Task: estimate the DFT-PBEsol result for the (100) facet of Mn-Au-Zn compound MnAuZn2 (I-4m2, no. 119) (slab thickness = 4.0 Å).
Answer: magnetic moment 1.04 μB per atom

Q: What does DFT-r2SCAN give for CaRu2BGe2 (P4/mmm)?
A: The density of states within about 0.4 eV of the Fermi level is 0.337 states/eV per atom.

Q: What does r2SCAN+D3(BJ)-ATM give for C substituting for N in Zr2VPdN (P4/mmm) (1 in 6) (remark: doubtful: the cells may be in different spin or electronic states, so their differences needn't come from the stated change)?
A: The substitution energy is 1.20 eV.

Task: estimate the SevenNet-l3i5 (machine-learned potential) result for TiWP2 (P-3m1).
Answer: volume 14.6 Å³ per atom